compound, space group, case, method, result
SeSiY2, I4_1/amd, temperature: 300, Boltzmann equation in the hybrid HSE06, "mean relative phonon linewidth at room temperature (BTE, HSE06) 0.47 %; relative coherence contribution to the lattice thermal conductivity at room temperature (BTE, HSE06) 1.37 %"
BiMg3Sb, P3m1, -, Boltzmann equation in the hybrid HSE06, "mean relative phonon linewidth at room temperature (BTE, HSE06) 10.90 %"
Ge3Mn2O8, C2/m, temperature: 300, Boltzmann equation in the hybrid HSE06, "mean relative phonon linewidth at room temperature (BTE, HSE06) 1.78 %; relative coherence contribution to the lattice thermal conductivity at room temperature (BTE, HSE06) 3.99 %"
MoBr3, P63/mcm, temperature: 300, Boltzmann equation in the hybrid HSE06+D3, "mean relative phonon linewidth at room temperature (BTE, HSE06) 3.66 %; relative coherence contribution to the lattice thermal conductivity at room temperature (BTE, HSE06) 3.14 %"
SeSnY2, R-3m, temperature: 300, Boltzmann equation in the hybrid HSE06, "mean relative phonon linewidth at room temperature (BTE, HSE06) 0.93 %; relative coherence contribution to the lattice thermal conductivity at room temperature (BTE, HSE06) 2.16 %"
GdRhTe, F-43m, temperature: 300, Boltzmann equation in the hybrid HSE06, "mean relative phonon linewidth at room temperature (BTE, HSE06) 0.81 %"
Cr5O16P4, P-1, temperature: 300, Boltzmann equation in the hybrid HSE06, "mean relative phonon linewidth at room temperature (BTE, HSE06) 1.91 %; relative coherence contribution to the lattice thermal conductivity at room temperature (BTE, HSE06) 10.27 %"
Y4NiMn3O12, P-1, temperature: 300, Boltzmann equation in the hybrid HSE06, "mean relative phonon linewidth at room temperature (BTE, HSE06) 2.09 %; relative coherence contribution to the lattice thermal conductivity at room temperature (BTE, HSE06) 10.30 %"
NbVO4, C2/m, temperature: 300, Boltzmann equation in the hybrid HSE06, "mean relative phonon linewidth at room temperature (BTE, HSE06) 1.65 %; relative coherence contribution to the lattice thermal conductivity at room temperature (BTE, HSE06) 4.06 %"
AuOY3, Pnma, temperature: 300, Boltzmann equation in the hybrid HSE06, "mean relative phonon linewidth at room temperature (BTE, HSE06) 1.75 %; relative coherence contribution to the lattice thermal conductivity at room temperature (BTE, HSE06) 7.31 %"
Ca2MnSnO6, P21/c, temperature: 300, Boltzmann equation in the hybrid HSE06, "mean relative phonon linewidth at room temperature (BTE, HSE06) 1.81 %; relative coherence contribution to the lattice thermal conductivity at room temperature (BTE, HSE06) 9.11 %"
H2O5V2, C2/m, temperature: 300, Boltzmann equation in the hybrid HSE06+D3, "mean relative phonon linewidth at room temperature (BTE, HSE06) 6.49 %; relative coherence contribution to the lattice thermal conductivity at room temperature (BTE, HSE06) 7.43 %"
Ag2CdGeSe2Te2, C2, temperature: 300, Boltzmann equation in the hybrid HSE06, "mean relative phonon linewidth at room temperature (BTE, HSE06) 8.79 %"
HfVO4, P2/c, temperature: 300, Boltzmann equation in the hybrid HSE06, "mean relative phonon linewidth at room temperature (BTE, HSE06) 1.97 %; relative coherence contribution to the lattice thermal conductivity at room temperature (BTE, HSE06) 5.53 %"
Hg2PSb3Sn2, C2, temperature: 300, Boltzmann equation in the hybrid HSE06, "mean relative phonon linewidth at room temperature (BTE, HSE06) 2.23 %; relative coherence contribution to the lattice thermal conductivity at room temperature (BTE, HSE06) 3.30 %"
LaMoO3, Pnma, temperature: 300, Boltzmann equation in the hybrid HSE06, "mean relative phonon linewidth at room temperature (BTE, HSE06) 2.34 %; relative coherence contribution to the lattice thermal conductivity at room temperature (BTE, HSE06) 7.25 %"
pyrophanite (MnO3Ti), -, temperature: 300, Boltzmann equation in the hybrid HSE06, "mean relative phonon linewidth at room temperature (BTE, HSE06) 2.89 %; relative coherence contribution to the lattice thermal conductivity at room temperature (BTE, HSE06) 7.60 %"
Al6IrO12, R-3, temperature: 300, Boltzmann equation in the hybrid HSE06, "mean relative phonon linewidth at room temperature (BTE, HSE06) 1.85 %; relative coherence contribution to the lattice thermal conductivity at room temperature (BTE, HSE06) 10.05 %"
K2MnSe2, Ibam, temperature: 300, Boltzmann equation in the hybrid HSE06, "mean relative phonon linewidth at room temperature (BTE, HSE06) 3.75 %; relative coherence contribution to the lattice thermal conductivity at room temperature (BTE, HSE06) 13.13 %"
NiO6SeZn2, R3, "temperature: 300, grain: 20", Boltzmann equation in the hybrid HSE06, "mean relative phonon linewidth at room temperature (BTE, HSE06) 2.38 %; relative coherence contribution to the lattice thermal conductivity at room temperature (BTE, HSE06) 6.86 %"
Li5Ni3O10Ti2, P-1, temperature: 300, Boltzmann equation in the hybrid HSE06, "mean relative phonon linewidth at room temperature (BTE, HSE06) 3.16 %; relative coherence contribution to the lattice thermal conductivity at room temperature (BTE, HSE06) 13.81 %"
Ag2GeS4Sr, I222, temperature: 300, Boltzmann equation in the hybrid HSE06, "mean relative phonon linewidth at room temperature (BTE, HSE06) 14.17 %"
tetragonal Cu2S, -, temperature: 300, Boltzmann equation in the hybrid HSE06, "mean relative phonon linewidth at room temperature (BTE, HSE06) 9.78 %"
F6GaK2Li, Fm-3m, temperature: 300, Boltzmann equation in the hybrid HSE06, "mean relative phonon linewidth at room temperature (BTE, HSE06) 10.68 %"